DFT results

scandium antimonide (Sc₂Sb) in P4/nmm, no. 129 was studied in r2SCAN+rVV10, where its calculated E_g equals 0.00 eV.

Within Boltzmann equation in r2SCAN+rVV10, pyrite-type CdSe₂ (temperature: 300) is found to have a r2SCAN BTE lattice thermal conductivity at 300 K, averaged over x, y and z of 1.70 W m-1 K-1, a κ_lat along the lowest-conductivity axis (T = 300 K, BTE, r²SCAN) of 1.70 W m-1 K-1, a κ_L anisotropy (max/min) at 300 K from the r²SCAN phonon BTE of 1.00, a mean fractional phonon linewidth at T = 300 K from r²SCAN Boltzmann transport calculations of 4.52 % and a relative coherence contribution to the lattice thermal conductivity at 300 K (BTE, r2SCAN) of 13.16 %.

YSc₂ON₂ in P3m1, no. 156 was studied in DFT-r2SCAN, where its net magnetization equals 0.00 μB/atom.

Within DFT-HSE06, CsIn(TeO₃)BrCl in P-1, no. 2 is found to have an enthalpy of formation of -1.39 eV per atom.